Simulation summary

NiNb2O6 in Pbcn, neutral O vacancy defect, at the O-rich extreme | DFT (r2SCAN) | ΔE_f 5.46 eV
Ti4GeN3 in R-3m | DFT (r2SCAN) | mass density 5.68 g/cm^3 | crystal binding energy relative to isolated atoms 6.20 eV per atom | DOS at E_F 0.558 per eV per atom
LiTiV2F15 in R3c | r²SCAN+U+rVV10 | interlayer sliding barrier 2.62 meV/Å^2
ScPtAl in Pnma | DFT (r2SCAN) | RMS Fermi velocity v_F,rms 4.68 10⁵ m/s | a-axis plasma energy ħω_p 4.23 eV | plasma frequency for light polarized along b 4.00 eV | plasma frequency ω_p along c 2.83 eV
GaAsO3 in R-3 | r²SCAN+rVV10 | interlayer sliding barrier 2.29 meV/Å^2 | sliding energy barrier (higher value if there are two interlayer gaps) 2.29 meV/Å^2
PtTe in R-3m, (0001) surface plane, slab: large | RPBE | E_ad of O using RPBE 2.07 eV | adsorption energy of OH calculated with the RPBE functional 1.03 eV | relative adsorption energy E_ad(O) − E_ad(OH) at the RPBE level 1.04 eV
alpha-LiGaO2 in R-3m, (0001) surface | r²SCAN+rVV10 | IP 4.07 eV
Zr32N43 in P-1 | DFT (r2SCAN) (remark: the magnetic order is undecided) | maximum local magnetic moment 0.61 μ_B | saturation magnetic polarisation J_s 0.01 T | energetic preference for ferromagnetism over the lowest-lying alternative ordering 0.0 meV per magnetic atom